Simulation summary

Formula	Case	Method	Remark	Result
a-InGaZnO₄ (cooling rate 3 K/ps)	O atom (bonded to 2 Ga and 1 Zn; 2.88 Å from the defect) at an O vacancy (charge +2; the missing O was bonded to 1 In, 1 Ga and 1 Zn; nearest metals Zn at 2.2 Å, Ga at 2.5 Å, In at 2.7 Å, Ga at 3.2 Å and In at 3.4 Å)	LAK on r²SCAN geometries	such values missed their lab check; a learned potential made the glass	quadrupole coupling C_Q of ¹⁷O 4.41 MHz
amorphous In-Ga-Zn oxide (In:Ga:Zn = 3:1:1)	O atom (bonded to 2 In and 1 Ga; 3.79 Å from the defect) at interstitial H (charge +1; as a hydroxyl; nearest metals In at 2.5 Å, In at 2.8 Å, In at 2.9 Å, In at 3.1 Å and In at 3.1 Å)	LAK on r²SCAN geometries	such values missed their lab check; a learned potential made the glass	quadrupole coupling C_Q of ¹⁷O 4.37 MHz
amorphous In-Ga-Zn-O (In:Ga:Zn = 1:3:6)	O atom (bonded to 1 In, 1 Ga and 2 Zn; 2.59 Å from the defect) at an O vacancy holding one H (charge -1; as H on metal; the missing O was bonded to 1 In, 2 Ga and 1 Zn; nearest metals Ga at 1.7 Å, Ga at 1.7 Å, Zn at 1.9 Å, In at 2.6 Å and Ga at 3.2 Å)	r2SCAN	such values missed their lab check; a learned potential made the glass; metals trap two of the electrons, and in HSE06 such forms are almost never as stable as charge +1	quadrupole coupling C_Q of ¹⁷O -2.61 MHz; field-gradient asymmetry η 0.22
amorphous In-Ga-Zn oxide (In:Ga:Zn = 2:1:1)	O atom (bonded to 2 Ga and 2 Zn; 2.92 Å from the defect) at an O vacancy holding one H (charge -1; as H on metal; the missing O was bonded to 2 Ga and 1 Zn; nearest metals Ga at 1.7 Å, Ga at 1.9 Å, Zn at 2.4 Å, Ga at 2.6 Å and Ga at 3.7 Å)	r2SCAN	such values missed their lab check; a learned potential made the glass; the structure isn't a minimum in HSE06; metals trap two of the electrons, and in HSE06 such forms are almost never as stable as charge +1	quadrupole coupling C_Q of ¹⁷O -3.47 MHz; field-gradient asymmetry η 0.63
amorphous In-Ga-Zn oxide (In:Ga:Zn = 4:1:1)	O atom (bonded to 4 In; 3.09 Å from the defect) at interstitial H (charge -1; as a hydroxyl; nearest metals In at 2.6 Å, In at 2.6 Å, Zn at 2.7 Å, In at 2.8 Å and In at 2.8 Å)	LAK on r²SCAN geometries	such values missed their lab check; a learned potential made the glass; metals trap two of the electrons, and in HSE06 such forms are almost never as stable as charge +1	quadrupole coupling C_Q of ¹⁷O 2.45 MHz
non-crystalline In-Zn oxide of metal composition In:Zn = 1:3	O atom (bonded to 3 In and 1 Zn; 3.88 Å from the defect) at an O vacancy (charge 0; the missing O was bonded to 2 In and 2 Zn; nearest metals Zn at 1.5 Å, In at 1.9 Å, In at 2.4 Å, Zn at 2.6 Å and Zn at 3.0 Å)	LAK on r²SCAN geometries	such values missed their lab check; a learned potential made the glass; it may ionize in a larger cell; includes a lasting rearrangement of the glass	quadrupole coupling C_Q of ¹⁷O 1.76 MHz
amorphous In-Ga-Zn-O (In:Ga:Zn = 4:2:3)	O atom (bonded to 3 Ga and 1 Zn; 4.00 Å from the defect) at interstitial H (charge -1; as a hydroxyl; nearest metals Zn at 2.7 Å, Ga at 2.7 Å, Zn at 2.7 Å, In at 2.8 Å and In at 3.0 Å)	LAK on r²SCAN geometries	such values missed their lab check; a learned potential made the glass; metals trap two of the electrons, and in HSE06 such forms are almost never as stable as charge +1; includes a lasting rearrangement of the glass	quadrupole coupling C_Q of ¹⁷O 2.34 MHz
amorphous In-Ga-Zn-O (In:Ga:Zn = 1:3:2)	O atom (bonded to 1 In and 2 Ga at 1.82 to 2.09 Å), non-defective cell, melt-quench realization 5	r²SCAN with semicore states	such values missed their lab check; a learned potential made the glass	quadrupole coupling C_Q of ¹⁷O 6.08 MHz